RPBE run on Cl* on clean Ni(100), 1.04/nm² coverage finished: shortest bond from adsorbate Cl to surface Ni = 2.41 Å